Computed values

According to rVV10, Zr3TiS4Se4 in Cm (remark: doubtful: the cell and its end members may not have kept one structure) has a formation energy referenced to the P63mc phases of ZrSSe and TiSSe of 15.15 meV/atom.